Simulation summary

Zn3SSeTe in Cm
functional: r2SCAN
theoretical density: 5.140 g/cm3
nearest-neighbor distance averaged over all atoms: 2.411 Å
lattice constant a: 13.42 Å
cell parameter along the b axis: 4.054 Å
c: 5.701 Å
angle β between the conventional lattice vectors a and c: 115.1 deg

CaSn2O5 in Cmcm
functional: SevenNet-l3i5 (machine-learned potential)
atomic volume: 14.8 Å^3/atom

SrZnO2 in R-3m
functional: HSE06
softest optical mode frequency at q = 0 (negative if unstable): 115.1 cm^-1

La2YScO6 in P-6m2
functional: vdW-DF3-opt2
elastic tensor component C33: 328.0 GPa
elastic tensor component C44: 24.77 GPa
maximum phonon frequency at Γ (simulation cell): 635.9 cm^-1
excess enthalpy over a mechanical mixture of P-6m2 LaYO3 and P-6m2 LaScO3: 16.12 meV atom⁻¹
polycrystalline Poisson's ratio ν (Hill average): 0.351
polycrystalline P-wave velocity: 5.979 km/s

InGaAlP3 in C2221
functional: PET-OMAD-S+D3(BJ) (machine-learned potential)
K_0: 80 GPa

CdHgS2 in I-42d
functional: PBEsol+D3(BJ)
atomic volume: 24.4 Å^3/atom

WPd3 in I4/mmm, at 5 GPa
functional: MACE-MPA-0 (machine-learned potential)
remark: without LO-TO splitting
maximum zone-center phonon frequency (no LO-TO splitting): 202 cm^-1

V8TeSe3 in I4mm
functional: rVV10
density of states within about 0.4 eV of the Fermi energy: 0.864 states/eV per atom
Hill-averaged shear modulus G_H: 31.43 GPa
Young's modulus (Voigt–Reuss–Hill average): 82.04 GPa
maximum phonon frequency at Γ (simulation cell): 314.6 cm^-1
excess enthalpy over a mechanical mixture of P4/nmm V2Se and P4/nmm V2Te: 0.964 meV atom⁻¹
polycrystalline Poisson's ratio ν (Hill average): 0.305

Ti6ZnSi in Pm-3
functional: PBEsol
atomic volume: 15.3 Å^3/atom

Ca3STe2 in I4/mmm
functional: PET-MAD-S 1.6 (machine-learned potential)
atomic volume: 29.5 Å^3/atom

K2BaW2O8 in R-3m
functional: optB86b-vdW
electron effective mass m*: 0.51 m0

Al3B3As4Sb2 in P3m1, ε_biax = -0.75% in the (0001) plane
functional: PBEsol
remark: without LO-TO splitting
maximum zone-center phonon frequency (no LO-TO splitting): 613 cm^-1

alpha-Zn2V2O7 in C2/c, +3% biaxial strain in the (001) plane, other dimensions held
functional: r2SCAN
elastic strain energy: 11.01 meV atom⁻¹
direction-averaged in-plane stress σ_ip (positive for tension): 4.400 GPa

bct Si in I4/mmm
functional: r2SCAN
softest optical mode frequency at q = 0 (negative if unstable): 156.9 cm^-1
direction-averaged lattice contribution to the thermal conductivity at 300 K: 96.42 W m⁻¹ K⁻¹
phonon thermal conductivity perpendicular to the c-axis at 300 K: 83.56 W m⁻¹ K⁻¹
κ_ph ∥ c at 300 K: 122.1 W m⁻¹ K⁻¹
isotropic average of the lattice thermal conductivity tensor at 300 K in the absence of isotopic disorder: 101.1 W m⁻¹ K⁻¹
experiment: Si (diamond, Fd-3m): thermal conductivity = 1.45 W/(cm K) (300 K), thermal conductivity = 1.5 W/(cm K), thermal conductivity = 156 W/(m K) (293 K)

BaMgPd2Zn2 in P-3m1, (11-20) biaxial strain, ε_∥ = +1%, ε_⊥ = 0
functional: PET-OMat-S (machine-learned potential)
softest optical mode frequency at q = 0 (negative if unstable): 56.64 cm^-1

Rh3Ir in Pm-3m, -3% strain applied along the [001] axis
functional: r2SCAN
theoretical density: 15.20 g/cm3
nearest-neighbor distance averaged over all atoms: 2.668 Å
shortest Ir nearest-neighbour distance: 2.668 Å
first-shell Ir bond distance (max.): 2.721 Å
avg. transverse strain ε_T: 0.989 %

L12 Mn3Ge in Pm-3m
functional: PBEsol
calculated band gap E_g: 0.00 eV
experiment: Mn3Ge (phase not stated): band gap = 0 eV (a metal, no gap)

Mg2CdO3 in P42/mmc
functional: PBEsol
atomic volume: 16.4 Å^3/atom

RbCu3O2 in P-3m1
functional: TASK
electron effective mass m*: 1.87 m0

L12 FePd3 in Pm-3m, ε_biax = +3% in the (110) plane
functional: WC
calculated band gap E_g: 0.00 eV
experiment: unstrained FePd3 (Pm-3m): band gap = 0 eV (a metal, no gap)

MgCuAl in I4mm
functional: PBEsol
Debye temperature (elastic): 364.3 K

B2PBi in R3m
functional: SCAN
remark: doubtful: the gap is so narrow that the bands may be crossed or inverted
calculated lowest direct band-gap energy E_dir: 0.848 eV

BaB2HfO6 in R-3
functional: mBJ
electron effective mass m*: 1.80 m0

CuAuAl2S4 in I-4
functional: HSE06
remark: doubtful: the cell and its end members may not have kept one structure
excess enthalpy over a mechanical mixture of I-42d CuAlS2 and I-42d AuAlS2: 2.177 meV atom⁻¹

HfTiZnCu in P4mm, constrained to the HfTiAuCu lattice
functional: HSE06
calculated band gap E_g: 0.00 eV

VMnCd in I4mm
functional: HSE06
softest optical mode frequency at q = 0 (negative if unstable): 135.2 cm^-1

VCu in P4/nmm, at 16 GPa
functional: LDA
atomic volume: 11.2 Å^3/atom

AgGa3 in P4/mmm
functional: r2SCAN
density of states within about 0.2 eV of the Fermi energy: 0.318 states/eV per atom
elastic tensor component C11: 88.38 GPa
elastic tensor component C12: 61.92 GPa
elastic tensor component C13: 53.72 GPa
elastic tensor component C33: 109.7 GPa
elastic tensor component C44: -0.11 GPa

Sr3Bi2 in R-3
functional: PBEsol
remark: without LO-TO splitting
maximum zone-center phonon frequency (no LO-TO splitting): 137 cm^-1

MgCd6SeTe6 in R3m
functional: TM
remark: doubtful: it includes the strain energy of another functional's geometry
enthalpy of formation: -0.44 eV atom⁻¹

Mg2Zn2SSe3 in P3m1, +1% strain applied along the [11-20] axis
functional: PBEsol
remark: without LO-TO splitting
maximum zone-center phonon frequency (no LO-TO splitting): 365 cm^-1

Ni3Pb in Pm-3m, on the lattice of Pt3Pb
functional: PBEsol
density of states within about 0.2 eV of the Fermi energy: 1.013 states/eV per atom
average Fermi velocity: 1.013 10⁵ m/s
largest on-site spin moment: 0.000 Bohr magnetons